Simulation summary

hexagonal KHgAs (No. 194), electrons as charge carriers
functional: r2SCAN+SOC
remark: The undoped crystal's own electrons and holes change the coefficient by 10 μV/K or more up to 10¹⁹ per cm³ at 300 K, up to 10¹⁹ at 600 K and up to 10²⁰ at 900 K, and the second set's often at heavier doping and lower temperature too. Those values hang on the gap, and on giving electrons and holes the same relaxation time. r2SCAN usually makes a gap too narrow. HSE06 gives these bands a gap of 0.18 eV
S at carrier concentration 1e+18 cm⁻³ and T = 900 K: -76 uV/K
S at carrier concentration 1e+19 cm⁻³ and T = 900 K: -83 uV/K
S at carrier concentration 1e+20 cm⁻³ and T = 900 K: -102 uV/K